Calculated properties

Task: estimate the anisotropic Eliashberg theory in r²SCAN result for AlMoB MAB phase (space group Cmcm).
Answer: anisotropic Migdal–Eliashberg critical temperature T_c (r²SCAN, SOC-corrected where applicable) 0.0 K

Q: What does r²SCAN, for the best-conducting or the mean polarisation give for PtMn₃ (space group P6₃/mmc) (remark: above a zero of ε1 at 1.11 eV that is too damped to count)?
A: The lowest plasmon energy (best-conducting or mean polarization) is 11.17 eV.